Simulation summary

## Au1 Cl2 I1 K1 Rb3 (No. 6)
r²SCAN results
mean distance from Rb to its 6 nearest neighbours: 3.435 Å
mean distance from K to its 6 nearest neighbours: 3.360 Å